## α-cristobalite SiO2(101) with 4.9 Si-H per nm², C atom (in C2H5O2; bonded to H, 2 O and C) of reacted acetic acid (turned into C2H5O2 (with H from the slab, on Si)), coverage 0.61 per nm²
HSE06 ΔSCF on r2SCAN+rVV10 geometries results
remark: not checked against measurements; other products may be lower
C 1s binding energy minus that of C bonded to 2 O and C in gaseous AcOH: -1.84 eV

## wurtzite aluminum nitride (space group P6₃mc, hexagonal), Nᵢ-B_Al associate, charge 0, spin 1/2, about Cs symmetry, nucleus: N with 1 B at 1.64 Å and 3 Al at 1.91 to 1.95 Å, 2.59 Å from the atom with the most spin, mean of 2 alike
HSE06 results
¹⁴N HFC principal value Aii (lowest in magnitude): 5.38 MHz
¹⁴N principal hyperfine coupling constant (middle by magnitude): 5.41 MHz
principal ¹⁴N hyperfine coupling constant of largest magnitude: 9.59 MHz
core-polarization correction to the ¹⁴N Fermi-contact hyperfine coupling: -1.14 MHz

## the reaction MoO2Br2* → MoO2Br* + Br* on Mo(321) precovered with 10.8 H per nm², 1.11 nm² cell
r2SCAN+rVV10//rev-vdW-DF2 results
remark: the same calculation in rev-vdW-DF2 missed its lab check on clean surfaces' barriers; the layer rearranges into a higher form than its reference, and a lower one may exist; the clean surface's value is doubtful
transition-state energy relative to that on the clean surface, both referenced to the gas phase: 1.59 eV

## amorphous In-Ga-Zn-O (In:Ga:Zn = 3:2:1), O atom (bonded to 1 In and 2 Ga at 1.87 to 2.11 Å), undefected host, quenched structure no. 5
HSE06 on r2SCAN geometries results
remark: such values missed their lab check; a learned potential made the glass
¹⁷O quadrupolar coupling constant C_Q: 5.90 MHz

## α-alumina (space group R3̄c, rhombohedral), Zr_Al-Ge_Al associate, most stable geometry for each charge state
DD-r2SCAN results
remark: the supercell may bias an open shell's anisotropy; not checked against measurements
lowest principal value of the defect elastic dipole, q = -1, Fermi energy at the valence-band maximum (expansion positive): 20.6 eV
middle eigenvalue of the elastic dipole tensor, charge state -1, EF at the valence band maximum (positive for lattice expansion): 51.5 eV
largest principal value of the elastic dipole tensor in charge state -1 with the Fermi level at the VBM (positive for lattice expansion): 51.5 eV

## 4H-silicon carbide, C_Si-C_Si associate, 4H host, C1-symmetric defect of net charge +1
RPBE at r2SCAN's lattice results
mean distance from C to 3 C neighbours for the defect's C with the shorter distance to its nearest C: 1.537 Å
C–C distance, 4th shortest at the defect: 1.569 Å

## O vacancy near the interface of SiO₂ on a Si₀.₇₅Ge₀.₂₅(001) layer strained to the Si lattice, 5.7 Å into the amorphous SiO2 from interface 1, total charge 0, reaction: Si-Si + NH3 → Si-NH2 + H-Si
r2SCAN + harmonic transition-state theory results
remark: one path at one site in one model; an end point may not be fully relaxed; may include a change elsewhere in the stack; only H's modes are counted, with one too many at the saddle; no tunnelling; not checked against measurements
hydrogen/deuterium rate ratio of the forward reaction at 125 °C: 1.2
hydrogen/deuterium rate ratio of the forward reaction at 400 °C: 1.1
deuterium kinetic isotope effect (kH/kD) for the backward reaction at 125 °C: 0.6
deuterium kinetic isotope effect (kH/kD) for the backward reaction at 400 °C: 0.7

## crystalline CaF₂ (space group Fm-3m), etch reaction CaF2(s) + HI(g) → CaFI(g) + HF(g)
rev-vdW-DF2//r2SCAN+rVV10 results
remark: only r2SCAN+rVV10 has a lab check's verdict
overall reaction energy per atom removed: 3.90 eV

## monoclinic HfO2 (space group P21/c), Ti on Hf's site next to Y on Hf's site, charge 0, spin 1/2, about C1 symmetry, nucleus: Hf with 7 O at 2.00 to 2.30 Å, 2.17 Å from the atom with the most spin
DD-PBE0 on HSE06 geometries results
remark: a lower, rearranged state exists
N↑ − N↓ in the atom's Voronoi cell: -0.013 electrons

## amorphous In-Ga-Zn-O (In:Ga:Zn = 1:3:6), Zn atom (with a share of the trapped electrons; neighbours O at 1.95, 1.98 and 2.13 Å; nearest metal Zn at 2.42 Å; 4.72 Å from the defect) at interstitial H (charge -1; as a hydroxyl; nearest metals Zn at 2.6 Å, Zn at 2.7 Å, Zn at 2.9 Å, Ga at 3.0 Å and In at 3.2 Å)
r2SCAN ΔSCF results
remark: not checked against measurements; a learned potential made the glass; it may ionize in a larger cell; metals trap two of the electrons, and in HSE06 such forms are almost never as stable as charge +1; without the cell's charged background, about 0.2 eV higher per unit of positive charge
XPS chemical shift ΔEb of the Zn 2p level relative to its mean in the defect-free film: -0.58 eV

## the fourth transition state in the aqueous cleavage of the Sc-O bond of ScF2(H2O)-OSc(OH)2(H2O) (a cluster model of Sc2O3) by HF2⁻, 3 further explicit waters, etchant at 1 mol/L, a path on which the metal first binds the new group; at this point: Sc-O breaks
B3LYP-D4/C-PCM results
interatomic distance r(Sc-O) for the bond to the departing group: 2.994 Å
absolute value of the imaginary frequency: 104 1/cm

## reaction Ta(N(CH₃)₂)5(g) + Si₂H₆(g) → Ta(N(CH₃)₂)4(SiH₃)(g) + SiH₃N(CH₃)₂(g)
ωB97M-V//ωB97X-D3(BJ) results
remark: not checked against measurements
H(products) − H(reactants) at 298 K: 13.4 kJ/mol
Gibbs free energy change for the reaction at 100 °C and 1 bar: 1.4 kJ/mol
Gibbs free energy change for the reaction at 200 °C and 1 bar: -1.4 kJ/mol
Gibbs free energy change for the reaction at 300 °C and 1 bar: -4.1 kJ/mol
Gibbs free energy change for the reaction at 400 °C and 1 bar: -6.7 kJ/mol

## rutile tin dioxide, V_O-Zn_Sn associate, most stable geometry for each charge state
HSE06 results
remark: the supercell may bias an open shell's anisotropy; not checked against measurements
thermodynamic transition level ε(+2/+1) relative to the valence band maximum at a hydrostatic volumetric strain of -1.5%: 0.493 eV
thermodynamic transition level ε(+2/+1) relative to the valence band maximum at a hydrostatic volumetric strain of +1.5%: 0.511 eV
thermodynamic transition level ε(+2/+1) relative to the valence band maximum under +2% biaxial strain in the (001) plane: 0.384 eV
defect level E(+2/+1) − Ev in the most stable orientation, uniaxially stressed along [100] to -1% strain: 0.545 eV
defect level E(+2/+1) − Ev in the most stable orientation, uniaxially stressed along [100] to +1% strain: 0.517 eV

## pristine Co(0001), Mo atom (in Cl2Mo; bonded to 2 Cl, and to 4 Co of the surface) of the adsorbed product of the step MoCl3* → MoCl2* + Cl* (earlier: MoCl5 dissociates at its bond to Cl, then the fragment gives Cl to the face), areal coverage of 1.19 per square nanometer
PBEsol ΔSCF on r2SCAN+rVV10 geometries results
remark: not checked against measurements; the product may have lower forms; about the mean of a spin-split line; less sure for a transition metal in a compound
Mo 3d5/2 core-level shift vs. Mo bonded to 6 C in gaseous molybdenum hexacarbonyl (adsorbate-free surface work function added): -1.57 eV

## the aqueous cleavage of the Si-O bond of Si(OH)3-OAl(OH)3⁻ (a cluster model of a silicate of Al) by acid hydrolysis with H3O⁺, 3 further explicit waters, etchant at 1 mol/L, an alternative to the lowest path found, associative path
ωB97M-V/C-PCM//B3LYP-D4 results
remark: this method missed its lab check; the metal has fewer neighbors than in many solids, so may react far more easily than its film; the metal may hold too few waters; forms with a further bridge, which can be much lower, were left out
maximum Gibbs energy rise from the reactants or any minimum to a later transition state at 25 °C: 88.5 kJ/mol

## reaction Ni(tmeda)Cl2* → Ni(CH3N(CH2)CH2CH2N(CH3)CH3)Cl2* + H* on Al/Ni-terminated NiAl(110) precovered with 11.0 H per nm², 1.64 nm² cell, tmeda: tetramethylethylenediamine
rev-vdW-DF2 results
remark: this method missed its lab check on clean surfaces' barriers; any barrier to entering the layer is left out
transition-state energy referenced to the vapour-phase reactant: -0.16 eV